r2SCAN shifted to the HSE06 gap run on Sr7CaPd2O12 in #155 finished: refractive index at long wavelengths = 2.10, electronic permittivity = 4.41, refractive index at 589 nm = 2.18, birefringence at long wavelengths = 0.042, birefringence at 589 nm = 0.048, Abbe number = 17
r2SCAN shifted to the HSE06 gap run on KZnSF in #186 finished: refractive index at long wavelengths = 1.85, electronic permittivity = 3.40, refractive index at 589 nm = 1.90, birefringence at long wavelengths = 0.209, birefringence at 589 nm = 0.246, Abbe number = 22
r2SCAN shifted to the HSE06 gap run on Y6NbO12 in R-3 finished: refractive index at long wavelengths = 2.20, electronic permittivity = 4.86, refractive index at 589 nm = 2.78, birefringence at long wavelengths = 0.447, birefringence at 589 nm = 1.915, onset of direct absorption at 1 per μm = 1.75 eV
r2SCAN shifted to the HSE06 gap run on CuGaCl4 in #112 finished: refractive index at long wavelengths = 1.77, electronic permittivity = 3.13, refractive index at 589 nm = 1.80, birefringence at long wavelengths = 0.020, birefringence at 589 nm = 0.026, Abbe number = 32
r2SCAN+rVV10 shifted to the HSE06 gap run on Rb2BeSe2 in #72 finished: refractive index at long wavelengths = 2.01, electronic permittivity = 4.04, refractive index at 589 nm = 2.09, birefringence at long wavelengths = 0.064, birefringence at 589 nm = 0.072, Abbe number = 18
r2SCAN shifted to the HSE06 gap run on Cu2MnTiS4 in #121 finished: refractive index at long wavelengths = 2.94, electronic permittivity = 8.64, refractive index at 589 nm = 3.76, birefringence at long wavelengths = 0.143, birefringence at 589 nm = 0.373, onset of direct absorption at 1 per μm = 2.02 eV
r2SCAN+rVV10 shifted to the HSE06 gap run on C12H8O10P2W2 in #2 finished: refractive index at long wavelengths = 2.08, electronic permittivity = 4.31, refractive index at 589 nm = 2.22, birefringence at long wavelengths = 0.137, birefringence at 589 nm = 0.176, Abbe number = 9.7
r2SCAN+U+rVV10 shifted to the HSE06 gap run on CsAg2MoBr8 in #2 finished: refractive index at long wavelengths = 3.11, electronic permittivity = 9.67, refractive index at 589 nm = 2.06, birefringence at long wavelengths = 1.936, birefringence at 589 nm = 0.467, onset of direct absorption at 1 per μm = 0.48 eV
r2SCAN+rVV10 shifted to the HSE06 gap run on (H3O)Na3(UO2)2(SeO3)4·H2O in P-1 finished: refractive index at long wavelengths = 1.80, electronic permittivity = 3.24, refractive index at 589 nm = 1.84, birefringence at long wavelengths = 0.069, birefringence at 589 nm = 0.060, Abbe number = 28
r2SCAN+rVV10 shifted to the HSE06 gap run on TeSe3O in #1 finished: refractive index at long wavelengths = 2.73, electronic permittivity = 7.48, refractive index at 589 nm = 3.34, birefringence at long wavelengths = 0.205, birefringence at 589 nm = 0.479, onset of direct absorption at 1 per μm = 2.11 eV
r2SCAN shifted to the HSE06 gap run on BaHfGeO5 in C2/c finished: refractive index at long wavelengths = 1.85, electronic permittivity = 3.42, refractive index at 589 nm = 1.88, birefringence at long wavelengths = 0.056, birefringence at 589 nm = 0.061, Abbe number = 47
r2SCAN+rVV10 shifted to the HSE06 gap run on K3Bi2NpS6 in #12 finished: refractive index at long wavelengths = 2.46, electronic permittivity = 6.03, refractive index at 589 nm = 2.63, birefringence at long wavelengths = 0.183, birefringence at 589 nm = 0.241, onset of direct absorption at 1 per μm = 2.62 eV
r2SCAN+rVV10 shifted to the HSE06 gap run on C19H14F3N3 in P-1 finished: refractive index at long wavelengths = 1.89, electronic permittivity = 3.59, refractive index at 589 nm = 2.02, birefringence at long wavelengths = 0.670, birefringence at 589 nm = 0.884, onset of direct absorption at 1 per μm = 2.89 eV
r2SCAN+rVV10 shifted to the HSE06 gap run on Fr2YInBr6 in #225 finished: refractive index at long wavelengths = 1.88, electronic permittivity = 3.52, refractive index at 589 nm = 1.94, Abbe number = 17, onset of direct absorption at 1 per μm = 3.59 eV, theoretical onset above band gap = 0.09 eV
r2SCAN shifted to the HSE06 gap run on BaSiO3 in #15 finished: refractive index at long wavelengths = 1.63, electronic permittivity = 2.66, refractive index at 589 nm = 1.65, birefringence at long wavelengths = 0.020, birefringence at 589 nm = 0.020, Abbe number = 64 [experiment: BaSiO3 (P212121): refractive index 1.67]
r2SCAN shifted to the HSE06 gap run on CaBi2B4O10 in P-1 finished: refractive index at long wavelengths = 1.91, electronic permittivity = 3.63, refractive index at 589 nm = 1.94, birefringence at long wavelengths = 0.061, birefringence at 589 nm = 0.065, Abbe number = 33